Calculated properties

Task: estimate the G₀W₀@r2SCAN, before the exciton result for trigonal Dy₄O₅S [P-3m1, trigonal] (remark: 4f levels left out).
Answer: calculated E_g (G0W0, no excitonic correction) 4.95 eV